First-principles data

| Compound | Space group | Case | Theory | Remark | Conduction band minimum below the vacuum level [eV] |
|---|---|---|---|---|---|
| ScBi3O6 | P21/c, no. 14 | (010) facet, 9.2 Å slab | DFT (r2SCAN) | - | 2.96 |
| Cd3S2Te | Imm2, no. 44 | (010) facet, 12.8 Å slab | hybrid DFT (HSE06) | - | 3.98 |
| SrInAlTe4 | P4/nbm, no. 125 | (100) facet, 4.1 Å slab | hybrid DFT (HSE06) | - | 3.45 |
| ordered Cd0.5Hg0.5Te | P21/c, no. 14 | two-dimensional (2D) nanosheet, 2-layer stack | rVV10 | - | 4.64 |
| Ba2CaF6 | Immm | (010) surface, 11.9 Å film | DFT (PBEsol) | - | 2.89 |
| Cs2PdHgCl6 | I4/mmm, no. 139 | (100) facet, 14.8 Å slab | hybrid DFT (HSE06) | - | 4.26 |
| Sc2Bi2Sb2Te9 | - | neutral Te vacancy (site 3 of 9) in a sheet, 30 atoms per supercell | DFT (LDA) | doubtful | 4.80 |
| FrAuI2Cl | I4/mmm, no. 139 | (100) facet, 4.1 Å slab | DFT (r2SCAN) | - | 4.94 |
| Na3Ca2TaO6 | Fddd, no. 70 | (001) facet, 14.6 Å slab | hybrid DFT (HSE06) | - | 0.82 |
| BaCaCdAs2 | Cmc21, no. 36 | (100) facet, 4.4 Å slab | DFT (PBEsol) | - | 1.88 |
| RhNbO4 | - | (001) slab, ~13 Å thick, indexed on the ordered crystal's axes, outermost O replaced by Se | DFT (r2SCAN) | - | 5.18 |
| AgCd2AlS4 | I-42m | (100) surface, 14.3 Å film | DFT (r2SCAN) | - | 4.98 |
| CuAl2Se3I | Cm, no. 8 | (010) facet, 7.8 Å slab | rev-vdW-DF2 | - | 4.27 |
| YBO2Se | Cmc21, no. 36 | (100) facet, 5.6 Å slab | vdW-DF | - | 2.15 |
| NiSi2P3 | Imm2, no. 44 | (100) facet, 7.0 Å slab | DFT (r2SCAN) | - | 5.38 |
| SrMg2F6 | P-31m, no. 162 | (10-11) facet, 13.6 Å slab | DFT (LDA) | - | 2.45 |
| ThOI2 | R3m, no. 160 | two-dimensional (2D) nanosheet, 2-layer stack | r²SCAN+D3(BJ)-ATM | - | 4.11 |
| CsRbOsO4 | I-4, no. 82 | (100) facet, 16.6 Å slab | hybrid DFT (HSE06) | - | 2.72 |
| Cd4HgSeTe4 | Imm2 | (010) surface, 11.4 Å film | HSE12 | - | 4.10 |
| NpI3 | Cmcm, no. 63 | two-dimensional (2D) nanosheet, 2-layer stack | rVV10 | - | 4.57 |
| CaTi2WO8 | C2/m | (100) surface, 10.5 Å film | DFT (PBEsol) | - | 5.02 |
| SrZnO2 | Pnma, no. 62 | (010) facet, 6.6 Å slab | DFT (r2SCAN) | - | 2.93 |
| ZrSn2SSe5 | Cm, no. 8 | two-dimensional (2D) nanosheet, 2-layer stack | DFT (r2SCAN) | - | 5.57 |
| ZrSn3S7Se | Pm, no. 6 | two-dimensional (2D) nanosheet, 1 monolayer | rVV10 | - | 6.03 |